DFT results

Task: estimate the DFT-r2SCAN result for InAlP2 (P-4m2) with Mg on 6.25% of the In sites (6.8×10²⁰ cm⁻³) (ordered alloy, periodic array of neutral dopants, at the undoped r2SCAN lattice, no spin-orbit coupling) (remark: not checked against measurements).
Answer: EC at 0.21 of ΓZ minus E_CBM (undoped host) 0.133 eV, doped-minus-undoped energy of the conduction valley at 0.21 of the way from Γ to Z relative to the conduction band edge -0.003 eV, conduction valley energy at R relative to the CB edge, undoped host 0.264 eV and shift on doping of the R conduction valley relative to the conduction band minimum 0.027 eV

Task: estimate the DFT-r2SCAN result for an interstitial Co atom in a-SiO2 with an OH:Si ratio of 1:6 (charge +3 e, most stable site in each amorphous cell, cell-averaged) (remark: this method missed its lab check; the glass is a bond-switching model; charge or spin leaves the guest in some cells).
Answer: minimum interatomic distance to Co 1.82 Å

Task: estimate the DD-r2SCAN result for Fe on Ga's site next to interstitial N in wurtzite GaN [P63mc] (net spin 3 μB at charge +1 and 4 μB at charge 0, in a metastable form at charge +1) (remark: may be a broken-symmetry spin state; such barriers missed their lab check, and real ones can be far lower).
Answer: classical barrier to electron trapping by the defect in charge state +1, from configuration-coordinate curves 0.63 eV, ΔEb for e⁻ capture (Marcus), initial charge state +1 0.49 eV, Eb,p (classical, CC diagram, q = 0 before capture) 0.64 eV and ΔEb for h⁺ capture (Marcus), initial charge state 0 0.50 eV

Q: What does DFT-HSE06 give for a V_O–H complex near the m-HfO2(001)/a-SiO2 interface (distance to interface 1 = 5.9 Å, in m-HfO2) (remark: one site in one model; includes a wider rearrangement of the stack; its depth differs with its charge; not checked against measurements)?
A: The energy required to remove the H atom to a free neutral atom at fixed defect charge -1 is 2.91 eV and the binding energy (positive if bound) relative to a free H atom (Fermi level at the CBM of monoclinic HfO2) is 2.79 eV.

Q: What does PBEsol ΔSCF on r2SCAN+rVV10 geometries give for a surface O atom (bonded to H and Ga, and to Ga of the adsorbate; 0.3 Å below the adsorbate-free surface's top heavy atom) beside the adsorbed product of the step O-GaEt2* + O3 → O-GaEt(CH2CH2-OOOH)* (earlier: GaEt3 binds at O-H and loses Et as C2H6) on OH-terminated β-Ga2O3(010) with 5.8 terminal and 5.8 bridging hydroxyls per nm² (surface concentration Γ = 0.73 nm⁻²) (remark: its lab check passed, but had no case like this; the product may have lower forms)?
A: The O 1s BE (vs. E_vac of the adsorbate-free surface, one-point calibration to experiment) is 537.36 eV and the O 1s binding energy shift relative to the substrate peak is 1.59 eV.

Q: What does PBE0-D3(BJ)//ωB97X-D3(BJ) give for the gas-phase dissociative electron attachment e⁻ + Ti(OMe)4(OMe2) → Ti(OMe)3(OMe2) + OCH3⁻ (remark: not checked against measurements)?
A: The thermodynamic energy threshold E_thr at 0 K is 2.36 eV.

Q: What does r2SCAN molecular dynamics give for a recoiling Sb atom in GaSb [F-43m] (bonded to 4 Ga, 144-atom cell at 0 K, kicked along [-0.2 -1 -0.57], 29° from pointing at a bonded neighbour, on a line that passes 1.3 Å from the Ga atom 2.3 Å ahead)?
A: The maximum kinetic energy of any atom other than the PKA at a recoil energy of 6.91 eV is 2.5 eV, the maximum kinetic energy of any atom other than the PKA at a recoil energy of 8.29 eV is 3.0 eV, the maximum kinetic energy of any atom other than the PKA at a recoil energy of 9.95 eV is 3.5 eV, the maximum kinetic energy of any atom other than the PKA at a recoil energy of 11.9 eV is 4.2 eV, the maximum kinetic energy of any atom other than the PKA at a recoil energy of 13.1 eV is 4.6 eV and the maximum kinetic energy of any atom other than the PKA at a recoil energy of 14.3 eV is 4.9 eV.

Q: What does HSE06 on r2SCAN geometries give for a Ga atom (bonded to 4 O and 1 H; to 4 O without the defect; 1.82 Å from the defect) at an O vacancy with two H 3.9 and 4.1 Å away (charge 0; as two H on metals; the missing O was bonded to 3 Ga; the metals nearest to the vacant site are Ga at 2.1 Å, Ga at 2.1 Å, Ga at 2.8 Å, Ga at 2.9 Å and Ga at 2.9 Å) in amorphous In-Ga-O with In:Ga = 1:5 (remark: such values missed their lab check; a learned potential made the glass; includes a lasting rearrangement of the glass)?
A: The ⁷¹Ga C_Q is -21.8 MHz.

Q: What does HSE06 ΔSCF give for an O atom (bonded to 2 Al at 1.84 to 1.85 Å and 1 In at 2.13 Å; 3.7 Å from the defect's centre; 1.6 Å into the amorphous Al2O3 from the interface) at an O vacancy with added 2 H (charge +4; 0.3 Å into the amorphous InGaZn4O7 from the interface) in a stack of amorphous Al2O3 on amorphous InGaZn4O7 (remark: atoms' shifts narrowly missed their lab check; one small model of the interface; includes a wider rearrangement of the stack; an unsure alignment; atoms move off their sites; the passivant doesn't stay bonded at the defect)?
A: The oxygen 1s binding energy minus its average over the interior of the amorphous Al2O3 lacking the defect is 0.74 eV.

Task: estimate the HSE06-D3(BJ)//r2SCAN+rVV10 result for the reaction O-H* + AlCl3 → O-AlCl2* + HCl (first ligand exchange) on hydroxylated monoclinic ZrO2(-111), with 2.3 terminal OH, 2.3 bridging OH and 2.3 H2O per nm² (1.33 nm² cell) (remark: other bonds change too).
Answer: theoretical thin-slab band gap including surface states at the transition state 5.24 eV, theoretical thin-slab band gap including surface states after the reaction and removal of any gaseous product 5.27 eV, slab HOMO energy vs. vacuum after reaction (any gas-phase product removed) -7.77 eV and lowest unoccupied eigenvalue of the final-state slab (E_vac = 0, any gas-phase product removed) -2.50 eV

Q: What does HSE06 ΔSCF on r2SCAN+rVV10 geometries give for a C atom (in C3H9OSi; bonded to 3 H and C) of the adsorbed product of the step O-H* + SiHMe(OEt)2 → O-SiHMe(OEt)* + EtOH on am-SiO2 with a surface OH concentration of 4.1 per nm² (surface concentration Γ = 0.69 nm⁻²) (remark: not checked against measurements; one small patch, and a learned potential made the glass; the surface is metastable, as it has a lower form; the product may have lower forms)?
A: The core-level C 1s binding-energy shift (relative to C bonded to 3 H and C in gaseous SiHMe(OEt)2) is -0.16 eV.

Task: estimate the DFT-r2SCAN result for polar orthorhombic (Pca21) Hf0.5Zr0.5O2 with Y on 12.5% of the cation sites and F on 6.25% of the anion sites (fully relaxed, single Hf14Zr14Y4O60F4 SQS) (remark: not checked against measurements).
Answer: bulk modulus K (VRH) 201 GPa and Hill-averaged shear modulus 101 GPa